Computed values

At the SOGGA level, Ga2NiRhSr (I-4m2) shows a density of states within about 0.4 eV of the Fermi energy of 0.477 states/eV per atom.
According to rev-vdW-DF2, Ni2TiTe3 (P21/m) has a density of states within about 0.4 eV of the Fermi energy of 0.805 states/eV per atom.
At the OFR2 level, a Ti dopant on a Ni site (Ti_{Ni}) in Cr3Si-type NiV3 (substitution level 1/8) shows a density of states within about 0.4 eV of the Fermi energy of 1.224 states/eV per atom.
According to r²SCAN+SOC, a neutral In antisite on the Au site (In_{Au}) (site 4 of 4) in In2CuAu9 (P4/mmm) (24-site supercell) (remark: doubtful) has a density of states within about 0.4 eV of the Fermi energy of 0.329 states/eV per atom.
According to MN15-L, Al2Ga4N5As (P3m1) has a density of states within about 0.4 eV of the Fermi energy of 0.089 states/eV per atom.
At the r²SCAN+D3(BJ) level, a Sn dopant on a Se site (Sn_{Se}) (site 1 of 4) in 4Hc-TaSe2 (substitution level 1/24) shows a density of states within about 0.4 eV of the Fermi energy of 0.568 states/eV per atom.
According to DFT-HSE06, a Pt dopant on a Pd site (Pt_{Pd}) (site 1 of 2) in Pd2WNbSi2 (P21/m) (substitution level 1/8) has a density of states within about 0.4 eV of the Fermi energy of 0.340 states/eV per atom.
According to WC, Ni4IrCa2Sb3 (C222) has a density of states within about 0.4 eV of the Fermi energy of 0.850 states/eV per atom.
According to MVS, V substituting for Ti in HfTiSi (P31m) (1 in 9) has a density of states within about 0.4 eV of the Fermi energy of 0.474 states/eV per atom.
At the DFT-PBEsol level, a neutral Sn interstitial (Sn_{i}) in Sn2In2Cu (C2/c) (30-site supercell) shows a density of states within about 0.4 eV of the Fermi energy of 0.423 states/eV per atom.
According to r²SCAN+rVV10, Ti3CoAl8 (P2/m) has a density of states within about 0.4 eV of the Fermi energy of 0.451 states/eV per atom.
At the DFT-PBEsol level, Pb3SnMn2 (Fmm2) shows a density of states within about 0.4 eV of the Fermi energy of 0.735 states/eV per atom, a spin polarization P close to the Fermi level of -21.41 %, a maximum local spin moment of 2.919 Bohr magnetons and a ΔH_mix relative to MnSn2 (I4/mcm) and MnPb2 (I4/mcm) of 22.27 meV per atom.